With PBE+D3(BJ), we obtain for hafnium tin sulfide (HfSnS4) (P-3m1, no. 164) an a of 3.631 Å and a lattice constant c of 11.58 Å.